DFT results

Calculations on monoclinic RuSTe [Cm, No. 8] (+2% biaxial strain parallel to (001)) with DFT (PBEsol) yield a mean atomic volume of 20.1 A^3/atom.
Calculations on TaWO4 [P-421m] (+3% uniaxial strain along [100]) with DFT (PBEsol) yield a mean atomic volume of 11.5 A^3/atom.
Calculations on tetragonal lanthanum niobate [P4̄m2, No. 115] with DFT-LDA (remark: doubtful) yield an average electron effective mass of 0.65 mₑ.
Calculations on monoclinic ordered AlP₀.₅As₀.₅ [Pm, No. 6] with DFT (PBE) yield a unit cell dimension a of 6.878 angstrom, a length of lattice vector b of 3.972 angstrom, a cell parameter along the c axis of 9.730 angstrom, a ρ of 2.996 g/cm³, a mean nearest-neighbour (NN) spacing of 2.414 angstrom and a lattice angle β of the conventional cell of 90.01 deg.
With DFT (PBE), we obtain for cubic BaCuGaH₆ [F4̄3m, No. 216] a calculated band gap of 0.00 eV.
With MACE-MPA-0 (machine-learned potential), we obtain for YScInN3 [P3m1] a modulus of rigidity (Hill average) of 95.35 GPa, a Young's modulus E in the Hill approximation of 239.2 GPa, a single-crystal elastic constant C11 of 326.1 GPa, a single-crystal elastic constant C12 of 106.3 GPa, a single-crystal elastic constant C13 of 80.55 GPa and a single-crystal elastic constant C33 of 281.2 GPa.
With DFT (PBE), we obtain for hexagonal ordered Ga₀.₅Sc₀.₅N [P6̄m2, No. 187] a mean atomic volume of 12.5 A^3/atom.
Calculations on cubic Ca₃PCl₃ [Pm3̄m, No. 221] (under +1.2% shear between [110] and [001]) with HSE06@PBE yield a calculated direct band gap of 2.830 eV.
With DFT (PBEsol), we obtain for 4H-zinc sulphide (relaxed from P63mc) a calculated band gap of 2.12 eV. In the lab, it shows a band gap of 3.85 eV (4H).
With DFT (PBE), we obtain for hexagonal ScH₂Cl [P6/mmm, No. 191] a density of states within about 0.2 eV of the Fermi energy of 0.081 states/eV per atom, a modulus of rigidity (Hill average) of 33.57 GPa, a Young's modulus E in the Hill approximation of 86.11 GPa, a single-crystal elastic constant C11 of 131.4 GPa, a single-crystal elastic constant C12 of 40.75 GPa and a single-crystal elastic constant C13 of 0.59 GPa.
With DFT (PBEsol), we obtain for orthorhombic Mg₇S₆Se [Imm2, No. 44] a hole effective mass mh* harmonically averaged over directions of 0.799 mₑ.
Calculations on orthorhombic SnGeSi₂O₈ [Pmmm, No. 47] (+3% biaxial strain parallel to (001)) with r2SCAN meta-GGA yield an average electron effective mass of 0.28 mₑ.